{"compound": "pristine cobalt (0001) substrate", "system": "surface Co atom (bonded to H and 9 Co, and to Ge of the adsorbate; 0.1 Å above the adsorbate-free surface's top heavy atom; one of 2 alike) beside the adsorbed product of the step GeH4 → GeH3* + H*, θ = 1.19 nm⁻²", "method": "PBEsol ΔSCF on r2SCAN+rVV10 geometries", "remark": "its lab check passed, but had no case like this; its calibration, in a metal, may not carry over; the product may have lower forms; about the mean of a spin-split line", "Co 2p3/2 binding energy (referenced to the Fermi level, calibrated to one measured line) [eV]": 778.32}